{"compound": "a-Hf₀.₅Lu₀.₃La₀.₁₂Si₀.₀₈O₁.₇₉", "method": "r²SCAN+rVV10", "remark": "a learned potential made the glass", "density [g/cm³]": 8.496, "Young's modulus [GPa]": 132.623, "mean coordination of the cations": 6.219, "mean bond length [Å]": 2.182, "formation energy [eV/atom]": -3.718}
{"compound": "amorphous Zr66.7Co16.6Fe16.6", "method": "r2SCAN meta-GGA", "remark": "a learned potential made the glass", "density [g/cm³]": 7.00}
{"compound": "a-Zn₀.₄₈Al₀.₃₈Sn₀.₁₄O₁.₃₃", "method": "r²SCAN+rVV10", "remark": "a learned potential made the glass", "density [g/cm³]": 4.889, "Young's modulus [GPa]": 118.022, "mean coordination of the cations": 4.583, "mean bond length [Å]": 1.937, "formation energy [eV/atom]": -2.264}
{"compound": "SiO2-Y2O3-B2O3 glass (molar ratio 86.4:9.7:4)", "method": "r²SCAN+rVV10", "remark": "a learned potential made the glass", "density [g/cm³]": 2.736, "Young's modulus [GPa]": 65.676, "mean coordination of the cations": 4.250, "mean bond length [Å]": 1.771, "formation energy [eV/atom]": -3.066}
{"compound": "a-Ge₀.₅Te₀.₃₃Se₀.₁₇", "method": "r²SCAN+rVV10", "remark": "a learned potential made the glass", "density [g/cm³]": 5.33}
{"compound": "Fe₀.₈₃B₀.₁₂P₀.₀₅ amorphous alloy", "method": "r2SCAN meta-GGA", "remark": "a learned potential made the glass", "density [g/cm³]": 7.301, "mean coordination": 12.18, "mean bond length [Å]": 2.509, "formation energy [eV/atom]": 0.023}
{"compound": "Fe₀.₈₁B₀.₁C₀.₀₉ amorphous alloy", "method": "r2SCAN meta-GGA", "remark": "a learned potential made the glass", "density [g/cm³]": 7.37}
{"compound": "amorphous Si60La24B16 oxide", "method": "r²SCAN+rVV10", "remark": "a learned potential made the glass", "density [g/cm³]": 3.38}
{"compound": "a-Ti₀.₄₇La₀.₂Al₀.₁₈Nb₀.₁₅O₁.₈₈₅", "method": "r²SCAN+rVV10", "remark": "a learned potential made the glass", "density [g/cm³]": 4.48}
{"compound": "a-Zn₀.₅₈Si₀.₃W₀.₁₂O₁.₅₄", "method": "r²SCAN+rVV10", "remark": "a learned potential made the glass", "density [g/cm³]": 4.64}
{"compound": "amorphous Hf75Ta20La5 oxide", "method": "r²SCAN+rVV10", "remark": "a learned potential made the glass", "density [g/cm³]": 9.00}
{"compound": "a-Nb₀.₆₉Ta₀.₁₈Ti₀.₁₃O₂.₄₃₅", "method": "r²SCAN+rVV10", "remark": "a learned potential made the glass", "density [g/cm³]": 4.783, "Young's modulus [GPa]": 72.475, "mean coordination of the cations": 5.559, "mean bond length [Å]": 1.948, "formation energy [eV/atom]": -2.919}